| Compound | Symmetry | System | Method | Remark | Result |
|---|---|---|---|---|---|
| AuKBr₂ | P6₃/mmc | at the lattice parameters of KAuCl₂ | PET-MAD-S 1.6 (machine-learned potential) | - | lowest optical phonon at the zone centre (negative if imaginary) -28.53 cm⁻¹ |
| Si4C3Ge | P-43m | at 6 GPa | PBEsol | - | density of states within about 0.2 eV of the Fermi level 0.149 states/eV per atom |
| Al₃CuTi₂W₂ | P4mm | - | PET-MAD-S 1.6 (machine-learned potential) | - | bulk modulus 155 GPa |
| BaFe2SbAs | I4mm | on the lattice of BaMn2SbAs | PBEsol | - | calculated band gap 0.00 eV |
| SnZrScC | P-3m1 | - | HSE06 | - | calculated band gap 0.00 eV |
| SnZn₂Mg₂GeO₈ | C2/m | - | SevenNet-l3i5 (machine-learned potential) | - | lowest optical phonon at the zone centre (negative if imaginary) 117.8 cm⁻¹ |
| Li (metallic lithium) | Im-3m | ε_[001] = +2.4%, uniaxial | WC | - | resistivity times mean free path, ρλ (in the basal plane) 9.633 10⁻¹⁶ Ω m²; resistivity times mean free path, ρλ (along c) 9.654 10⁻¹⁶ Ω m² |
| Pd₂Na | Fd-3m | - | r2SCAN | - | resistivity at 300 K 9.4 μΩ cm |
| PtRuO₄ | Cmmm | - | r2SCAN | - | volume 10.7 Å³ per atom |
| AlGa₄P₄Sb | Imm2 | ε_biax = -3% in the (001) plane, all other strains zero | MACE-MPA-0 (machine-learned potential) | - | energy relative to the unstrained cell 21.68 meV/atom; mean in-plane stress, positive in tension -5.482 GPa |
| Al₂Mo₃TaTi₄ | P4mm | - | HISS | - | calculated band gap 0.00 eV |
| PbSn₂Ta₉ | C2/m | - | optB88-vdW | - | density of states within about 0.4 eV of the Fermi level 0.699 states/eV per atom |
| Ga₃AsSb₂ | P3m1 | - | PBEsol | - | energy of formation -0.16 eV per atom |
| In₃AgRh₂ | P4/mmm | - | HSE06 | without LO-TO splitting | top optical phonon 178 cm⁻¹ |
| ZnPt₃Ag₂ | P4/mmm | - | PBEsol | - | volume 15.1 Å³ per atom |
| MoHg₃N₄ | Pmn2₁ | - | PBEsol | without LO-TO splitting | top optical phonon 807 cm⁻¹ |
| ScLiSe₂ | R-3m | - | r2SCAN | - | energy of formation -1.85 eV per atom |
| Zn₂OS | Cm | - | r2SCAN+D3(BJ)-ATM | - | volume 15.1 Å³ per atom |
| PbCsCO₃F | P-6m2 | +0.5% (0001) biaxial strain | r2SCAN | - | energy relative to the unstrained cell 0.272 meV/atom; mean in-plane stress, positive in tension 0.475 GPa |
| AlTaMg₂B₈ | P6/mmm | - | PBEsol | - | volume 9.1 Å³ per atom |
| Al₂BP₃ | P3m1 | - | r2SCAN+D3(BJ) | - | volume 17.4 Å³ per atom |
| CuAuRhY | Pmmm | - | MACE-MPA-0 (machine-learned potential) | - | bulk modulus 127 GPa |
| MgTi₃Zr₃Se₂ | P-62m | - | PBEsol | - | density of states within about 0.2 eV of the Fermi level 0.517 states/eV per atom; shear modulus (Hill average) 57.20 GPa; Young's modulus (Hill average) 148.6 GPa; elastic constant C11 193.6 GPa; elastic constant C12 85.87 GPa; elastic constant C13 94.48 GPa |
| VHfSc₂O | P4/mmm | - | CHGNet 0.3.0 (machine-learned potential) | not the ground state | bulk modulus 124 GPa |